DFT results

r2SCAN+D3(BJ) run on TaSn2S4Se2 in P-3m1, neutral Ta vacancy, 36-atom cell, from the pure elements finished: E_form = 3.58 eV
r2SCAN run on Fr2AgSbCl6 in Fm-3m, neutral O interstitial, 30-atom cell, from the pure elements finished: E_form = 2.61 eV
r2SCAN+rVV10 run on Mg2Cd3Zn3O8 in Pm, neutral O vacancy (site 2 of 8), 32-atom cell, from the pure elements finished: E_form = 3.66 eV
PBEsol run on AlCuPdY3Mg3 in P3, #143, neutral magnesium self-interstitial, supercell size: 27 atoms, reference: pure elements finished: E_form = 1.46 eV
PET-OMat-S (machine-learned potential) run on Co8MoW2Nb in P3m1, #156, neutral molybdenum on the tungsten site (next to 12 Co, 1 Nb and 3 W), supercell size: 36 atoms, reference: pure elements finished: E_form = 0.02 eV
MACE-MPA-0+D3(BJ) (machine-learned potential) run on ordered In0.5Al0.5As0.25Sb0.75 in Pm, #6, neutral arsenic on the aluminum site (next to 1 As and 3 Sb), supercell size: 32 atoms, reference: pure elements finished: E_form = 1.27 eV
PET-OMAD-S (machine-learned potential) run on Ba3SrAu4 in Im-3m, neutral N interstitial, 32-atom cell, from the pure elements finished: E_form = 0.44 eV
HSE06 run on ordered YIr2Ge1.5Si0.5 in P-4m2, #115, neutral vacant yttrium site, supercell size: 40 atoms, reference: pure elements (remark: doubtful: it includes the strain energy of another functional's geometry) finished: E_form = 4.95 eV
rVV10 run on Mo2TiSe6 in P3m1, #156, neutral vacant molybdenum site (site 1 of 2), supercell size: 36 atoms, reference: pure elements finished: E_form = 4.55 eV
r2SCAN run on Pd6LuNaO8 in Pm-3, #200, neutral oxygen self-interstitial, supercell size: 32 atoms, reference: pure elements finished: E_form = 2.49 eV
HSE06 run on PdNb8 in I4/mmm, #139, neutral nitrogen at an interstitial site, supercell of 27 atoms, under palladium-rich conditions (remark: doubtful: it includes the strain energy of another functional's geometry) finished: E_form = -2.30 eV
PBEsol run on InAg2Rh in P4/mmm, #123, neutral vacant rhodium site, supercell size: 32 atoms, reference: pure elements finished: E_form = 0.91 eV
SevenNet-l3i5 (machine-learned potential) run on ThCdNAs in R-3m, neutral Cd vacancy, 32-atom cell, from the pure elements finished: E_form = 0.17 eV
optB86b-vdW run on BiPdTi6 in Pm-3, #200, neutral vacant bismuth site, supercell size: 32 atoms, reference: pure elements (remark: doubtful: it includes the strain energy of another functional's geometry) finished: E_form = 3.35 eV
PET-OMat-S (machine-learned potential) run on Au2ScMg in Fm-3m, #225, neutral vacant magnesium site, supercell size: 64 atoms, reference: pure elements finished: E_form = 1.96 eV
MACE-MPA-0 (machine-learned potential) run on W3TaSe5Te3 in P3m1, #156, neutral vacant tellurium site (site 1 of 3), supercell size: 48 atoms, reference: pure elements (remark: doubtful: it includes the strain energy of another functional's geometry) finished: E_form = 1.56 eV